Computed values

DFT-r2SCAN run on Mn2Pd7Sn3 in I4/mmm, No. 139 finished: net moment = 0.8 μB/atom
r2SCAN+rVV10 run on Hg2InBi5 in Cm, No. 8, (22-1) surface plane finished: surface energy = 0.5 J/m2
DFT-r2SCAN run on Pt6Si5 in P21/m, (115) surface finished: work function = 5.0 eV
derived from AFQMC on cohesion (with the RPA's size correction) run on CaMg2(PO4)2 in P-3, No. 147 finished: correlation contribution to the cohesive energy = 1.80 eV per atom